First-principles data

Formula	Symmetry	Functional	Calculated smallest direct gap [eV]	observed
Li4CdP2	R3m, rhombohedral	HSE06	1.82	-
KH3Cl4	R3m, rhombohedral	HSE06	7.04	-
Ag3PbSI3	R3m, rhombohedral	HSE06	1.90	-
BaCdGeS4	I-4, tetragonal	HSE06	3.12	BaCdGeS4 (orthorhombic, Fdd2): band gap = 2.58 eV
NaGe2N3	Imm2	r2SCAN	1.83	-
Na6YBi3	Immm, orthorhombic	HSE06	0.25	-
Rb2SiSb2	Ibam, orthorhombic	HSE06	1.38	-
Ba2SrTeO6	R-3, rhombohedral	HSE06	5.52	-
NaSbO2 (sodium antimonite)	C2/c, monoclinic	r2SCAN	1.83	-
Li2ZnSiO4 (lithium zinc silicate)	Pc, monoclinic	HSE06	6.12	-
ordered Ga0.5Al0.5F2	P21/m, monoclinic	HSE06	4.36	-
rhombohedral CuI	R-3m	HSE06	2.91	CuI (zincblende, F-43m): band gap = 3.1 eV